DFT results

Calculations on orthorhombic Ni₄As₃Bi(100) surface [Imm2, #44] (t_film = 7.3 Å) with DFT-PBEsol yield a density of states within about 0.2 eV of the Fermi level of 0.555 states/eV per atom.
With DFT-PBEsol, we obtain for rock-salt TiN [Fm-3m] a density of states within about 0.2 eV of the Fermi level of 0.403 states/eV per atom and a mean Fermi velocity of 7.327 10⁵ m/s.
Calculations on hexagonal AlRhTh(101̄0) surface [P6̄2m, #189] (t_film = 12.3 Å) with r2SCAN+SOC yield a density of states within about 0.2 eV of the Fermi level of 0.655 states/eV per atom.
Calculations on orthorhombic TiZr₂HfN₂(010) surface [Amm2, #38] (t_film = 7.6 Å) with DFT-PBEsol yield a density of states within about 0.2 eV of the Fermi level of 0.894 states/eV per atom.
Calculations on rhombohedral MoNaO₂(112̄0) surface [R3̄m, #166] (t_film = 4.2 Å) with DFT (LDA) yield a density of states within about 0.2 eV of the Fermi level of 0.572 states/eV per atom.
With r2SCAN+rVV10, we obtain for monoclinic Ni₂GeSi(100) surface [P2₁, #4] (t_film = 9.3 Å) a density of states within about 0.2 eV of the Fermi level of 0.378 states/eV per atom.
With DFT-PBEsol, we obtain for hexagonal Ti₂OS₂ [P6̄m2, #187] a density of states within about 0.2 eV of the Fermi level of 0.935 states/eV per atom.
Calculations on monoclinic Al₅Cu₃Ag₂(010) surface [C2/m, #12] (t_film = 4.1 Å) with revPBE+D3(BJ) yield a density of states within about 0.2 eV of the Fermi level of 0.462 states/eV per atom.
Calculations on orthorhombic MnCrNb₂P₂(100) surface [Pmn2₁, #31] (t_film = 7.0 Å) with DFT-PBEsol yield a density of states within about 0.2 eV of the Fermi level of 0.909 states/eV per atom, a spin polarisation near the Fermi level of -18.82 % and a largest spin moment on one atom of 2.986 μB.
Calculations on trigonal Al₃NbTi₂(101̄0) surface [P3̄m1, #164] (t_film = 3.9 Å) with DFT-PBEsol yield a density of states within about 0.2 eV of the Fermi level of 1.060 states/eV per atom.
With DFT (LDA), we obtain for a two-dimensional structure of 1T-titanium diselenide (4-layer-thick film) a density of states within about 0.2 eV of the Fermi level of 0.323 states/eV per atom.
With DFT-PBEsol, we obtain for the (110) surface of TiCo [Pm-3m] (12.5 Å film) (remark: doubtful) a density of states within about 0.2 eV of the Fermi level of 0.872 states/eV per atom.
Calculations on monoclinic PbSn₂Si [P2₁/m, #11] with r2SCAN+SOC yield a density of states within about 0.2 eV of the Fermi level of 0.075 states/eV per atom.
With WC, we obtain for bcc iron(001) surface [Im3̄m, #229] (t_film = 14.2 Å) a density of states within about 0.2 eV of the Fermi level of 1.191 states/eV per atom, a spin polarisation near the Fermi level of 4.48 % and a largest spin moment on one atom of 2.873 μB.
Calculations on anti-CdCl2-type diyttrium carbide(112̄0) surface (t_film = 9.0 Å) with DFT (LDA) yield a density of states within about 0.2 eV of the Fermi level of 1.006 states/eV per atom.
With DFT-PBE, we obtain for orthorhombic Co₂MoTiSi₂(100) surface [Pmn2₁, #31] (t_film = 5.4 Å) a density of states within about 0.2 eV of the Fermi level of 1.163 states/eV per atom.
With DFT-PBE, we obtain for beta-iron monoboride(001) surface [Pnma, #62] (t_film = 7.9 Å) a density of states within about 0.2 eV of the Fermi level of 0.651 states/eV per atom, a spin polarisation near the Fermi level of -38.80 % and a largest spin moment on one atom of 1.896 μB.
With MS2, we obtain for a (001) film of TiSi2 (about 9 Å thick, with Ta for the outermost Ti) a density of states within about 0.2 eV of the Fermi level of 0.637 states/eV per atom.
Calculations on orthorhombic MoW₂(010) surface [Cmmm, #65] (t_film = 9.5 Å) with DFT-PBE (remark: doubtful) yield a density of states within about 0.2 eV of the Fermi level of 1.003 states/eV per atom.
With RPBE, we obtain for orthorhombic MoGeSi [Cmmm, #65] a density of states within about 0.2 eV of the Fermi level of 0.136 states/eV per atom.
Calculations on tetragonal NiCuSrAs₂(100) surface [I4̄m2, #119] (t_film = 8.3 Å) with DFT-PBE yield a density of states within about 0.2 eV of the Fermi level of 0.446 states/eV per atom.
With vdW-DF, we obtain for the (010) surface of Ta2WCN2 [Amm2] (7.3 Å film) a density of states within about 0.2 eV of the Fermi level of 0.483 states/eV per atom.
Calculations on covellite copper(II) sulfide(0001) surface [P6₃/mmc, #194] (t_film = 13.5 Å) with DFT-PBEsol yield a density of states within about 0.2 eV of the Fermi level of 0.222 states/eV per atom.
With LDA (VWN), we obtain for the (111) surface of VPt3 [Pm-3m] (4.5 Å film) a density of states within about 0.2 eV of the Fermi level of 0.995 states/eV per atom and a largest spin moment on one atom of 0.000 μB.